First-principles data

α-cristobalite SiO2(101) with 4.9 single silanols per nm², band of the symmetric Si-C stretch of CH3 bonded to Si (mixed with the symmetric Si-O stretch of O bonded to two Si; one mode per cell) at the reacting site before the step O-SiMe3* + ZnEt2 → O-ZnEt* + SiMe3Et (earlier: SiMe3(NMe2) binds at O-H and loses NMe2 as HNMe2), 1.6 nm² cell by PBEsol → d$_{avg}$ of the bonds involved in the stretching mode 1.864 Å
hydroxylated α-Al$_{2}$O$_{3}$(0001) slab bearing 15.3 bridging OH per square nanometer of surface, band of the O-H stretch of hydrogen-bonded OH bonded to two Al (one mode per cell) at the reacting site after the step O-H* + O-Hf(OH)3* → (O)2Hf(OH)2* + H2O (earlier: HfCl4 binds at O-H and loses Cl as HCl, then H2O replaces the grafted group's Cl with OH, releasing HCl (three times)), in-plane cell area of 1.4 nm² by rev-vdW-DF2 (remark: the product may have lower forms) → d$_{avg}$ of the bonds involved in the stretching mode 0.989 Å